Formula & Case & Theory & Remark & ¹⁷O quadrupolar coupling constant C_Q [MHz] \\
\hline
amorphous InGaZnO4 & O atom (bonded to 1 Ga and 3 Zn; 3.14 Å from the defect) at interstitial H (charge +1; as a hydroxyl; nearest metals Ga at 2.5 Å, Ga at 2.6 Å, In at 2.6 Å, Ga at 2.9 Å and Zn at 3.1 Å) & HSE06 on r2SCAN geometries & such values missed their lab check; a learned potential made the glass & 3.44 \\